Calculated properties

Within PBEsol ΔSCF on r2SCAN geometries, Hf on La's site next to Sr on La's site in hexagonal La2O3 (P-3m1) (charge -2, on the O site with 4 La at 2.37 to 2.45 Å, atom: Sr with 7 O at 2.42 to 3.01 Å, part of the defect) (remark: such values missed their lab check, which had only other elements; less sure, as charge may have moved towards the hole) is found to have a core-level Sr 3d binding-energy shift (relative to Sr on La's site at charge -1) of 0.08 eV.